Calculated properties

With r2SCAN+rVV10, we obtain for a 4-atom Mg cluster on bare GaN(10-10) (lowest heaped or upright form) a shortest Mg-Mg distance within the cluster of 2.78 Å, a shortest distance to a surface N atom of 2.05 Å, a net Hirshfeld spin moment on the cluster of 0.0 μB and an adhesion energy against the free cluster frozen in this shape (positive if bound) of 6.55 eV.